Calculated properties

Compound, Symmetry, Case, Theory, Remark, Result
CuGaSTe, "Cc, no. 9", "(001) biaxial strain, ε = +2%", r2SCAN, -, energy difference ΔE with respect to the unstrained lattice 4.486 meV per atom; average in-plane stress (tensile positive) 1.597 GPa
MgHf4TiNi6, Imm2, +0.5% biaxial strain in the (001) plane, CHGNet 0.3.0 (machine-learned potential), -, energy difference ΔE with respect to the unstrained lattice 0.298 meV per atom; average in-plane stress (tensile positive) 0.550 GPa
W2MoCo3, Pmm2, -2.4% biaxial strain in the (010) plane, HISS, -, energy difference ΔE with respect to the unstrained lattice 17.59 meV per atom; average in-plane stress (tensile positive) -9.296 GPa
4H hexagonal silver, -, [0001] axis strained uniaxially by -1%, SCC-DFTB (tight binding), "doubtful: the k-mesh, or the interpolation on it, may be too coarse", energy difference ΔE with respect to the unstrained lattice 0.594 meV per atom; uniaxial stress (tension positive) -0.831 GPa
Co3CuTaTi, "R3m, no. 160", [0001] axis strained uniaxially by +2.4%, EAM (force field), -, energy difference ΔE with respect to the unstrained lattice 4.499 meV per atom; uniaxial stress (tension positive) 4.531 GPa
Cs2CoSeSF, Cm, +1% uniaxial strain along [11-20], PET-OMat-S+D3(BJ) (machine-learned potential), -, energy difference ΔE with respect to the unstrained lattice 0.371 meV per atom; uniaxial stress (tension positive) 0.541 GPa
Ca3GeO5, "P-43m, no. 215", "(001) biaxial strain, ε = -1%", SevenNet-l3i5+D3(BJ) (machine-learned potential), -, energy difference ΔE with respect to the unstrained lattice 0.816 meV per atom; average in-plane stress (tensile positive) -0.923 GPa
rhombohedral graphite (carbon), "R-3m, no. 166", "+1.5% uniaxial deformation along [11-20], cell otherwise fixed", LDA, -, energy difference ΔE with respect to the unstrained lattice 5.349 meV per atom; uniaxial stress (tension positive) 16.32 GPa
PtCu3, Pm-3m, -1.5% uniaxial strain along [110], MEAM (force field), -, energy difference ΔE with respect to the unstrained lattice 1.328 meV per atom; uniaxial stress (tension positive) -2.305 GPa
CdPb2SnTe4, "Cccm, no. 66", [100] axis strained uniaxially by -1.6%, PET-OMat-S (machine-learned potential), -, energy difference ΔE with respect to the unstrained lattice 1.075 meV per atom; uniaxial stress (tension positive) -0.645 GPa
Ag4Pt4ScY3, "Cm, no. 8", [100] axis strained uniaxially by +3.6%, PET-MAD-S 1.6 (machine-learned potential), -, energy difference ΔE with respect to the unstrained lattice 6.247 meV per atom; uniaxial stress (tension positive) 2.807 GPa
Cr8Ir, "I4/mmm, no. 139", [001] axis strained uniaxially by -1.5%, r2SCAN, doubtful, energy difference ΔE with respect to the unstrained lattice 3.624 meV per atom
Cd4HgSe2Te3, "R3m, no. 160", "+3.6% uniaxial deformation along [11-20], cell otherwise fixed", Stillinger-Weber (force field), -, energy difference ΔE with respect to the unstrained lattice 9.493 meV per atom; uniaxial stress (tension positive) 2.624 GPa
AsBiTl2, "I-42d, no. 122", "+2.4% (110) biaxial strain, out-of-plane dimension fixed", r2SCAN, doubtful, energy difference ΔE with respect to the unstrained lattice 10.20 meV per atom
tetraindium tritelluride, "Pnnm, no. 58", "-4.5% (100) biaxial strain, out-of-plane dimension fixed", r2SCAN, -, energy difference ΔE with respect to the unstrained lattice 34.86 meV per atom; average in-plane stress (tensile positive) -4.181 GPa
Al4Ga4S4SeTe3, "P3m1, no. 156", [11-20] axis strained uniaxially by -1.5%, rev-vdW-DF2, -, energy difference ΔE with respect to the unstrained lattice 1.473 meV per atom; uniaxial stress (tension positive) -1.203 GPa
r-boron nitride, -, +4.5% [1-100]/[11-20] shear strain, rVV10, -, energy difference ΔE with respect to the unstrained lattice 19.49 meV per atom; tangential stress 15.38 GPa
monoclinic aluminum niobate, "C2/m, no. 12", +4.5% [100]/[010] shear strain, PET-MAD-S 1.6 (machine-learned potential), -, energy difference ΔE with respect to the unstrained lattice 4.672 meV per atom; tangential stress 2.778 GPa
Co8Fe3Ir3, "Cmmm, no. 65", [010] axis strained uniaxially by +3%, MACE-MPA-0 (machine-learned potential), -, energy difference ΔE with respect to the unstrained lattice 5.525 meV per atom; uniaxial stress (tension positive) 5.069 GPa
ZrSe3, P21/m, +0.75% shear strain between [010] and [100], rev-vdW-DF2, -, energy difference ΔE with respect to the unstrained lattice 0.099 meV per atom; tangential stress 0.176 GPa
Sn2Sr3Zn2, "Immm, no. 71", "(001) biaxial strain, ε = -1.5%", SevenNet-0 (machine-learned potential), -, energy difference ΔE with respect to the unstrained lattice 2.147 meV per atom; average in-plane stress (tensile positive) -0.708 GPa
MgO8P2Sn, "C2/m, no. 12", "(010) biaxial strain, ε = +1%", r2SCAN, -, energy difference ΔE with respect to the unstrained lattice 0.707 meV per atom; average in-plane stress (tensile positive) 1.462 GPa
Au2Lu, "P6/mmm, no. 191", [0001] axis strained uniaxially by +2.4%, vdW-DF-cx, doubtful, energy difference ΔE with respect to the unstrained lattice 4.512 meV per atom
As3Ga5In3Sb5, "Pmm2, no. 25", "(100) biaxial strain, ε = +0.5%", PBEsol, -, energy difference ΔE with respect to the unstrained lattice 0.433 meV per atom; average in-plane stress (tensile positive) 0.544 GPa
Ta5Rh, Cmmm, "+3% uniaxial strain along [100], other dimensions held", r²SCAN+D3(BJ)-ATM, -, energy difference ΔE with respect to the unstrained lattice 13.89 meV per atom; uniaxial stress (tension positive) 8.496 GPa
AsB3InP3, "Cm, no. 8", "+1% (001) biaxial strain, out-of-plane dimension fixed", PET-OMat-S (machine-learned potential), -, energy difference ΔE with respect to the unstrained lattice 2.479 meV per atom; average in-plane stress (tensile positive) 2.473 GPa
hexagonal ditantalum nitride, "P-31m, no. 162", [1-100] axis strained uniaxially by -2.4%, PET-MAD-S 1.6 (machine-learned potential), -, energy difference ΔE with respect to the unstrained lattice 6.052 meV per atom; uniaxial stress (tension positive) -6.076 GPa
antiperovskite OSnSr3, "Pm-3m, no. 221", "-3% (001) biaxial strain, out-of-plane dimension fixed", PBEsol, -, energy difference ΔE with respect to the unstrained lattice 19.96 meV per atom; average in-plane stress (tensile positive) -4.346 GPa
AlO6RuSr2, "Fm-3m, no. 225", "(001) biaxial strain, ε = -1%", MACE-MPA-0 (machine-learned potential), not the ground state, energy difference ΔE with respect to the unstrained lattice 1.995 meV per atom; average in-plane stress (tensile positive) -2.761 GPa
HfZrPdS6, P1, -1% biaxial strain in the (010) plane, rev-vdW-DF2, -, energy difference ΔE with respect to the unstrained lattice 1.720 meV per atom; average in-plane stress (tensile positive) -1.434 GPa
infinite-layer CuO2Sr, "P4/mmm, no. 123", "(100) biaxial strain, ε = -2.4%", MACE-MPA-0 (machine-learned potential), -, energy difference ΔE with respect to the unstrained lattice 10.16 meV per atom; average in-plane stress (tensile positive) -5.273 GPa
Au6PdTi, "C2/m, no. 12", "+2% uniaxial deformation along [100], cell otherwise fixed", EAM (force field), -, energy difference ΔE with respect to the unstrained lattice 3.857 meV per atom; uniaxial stress (tension positive) 3.526 GPa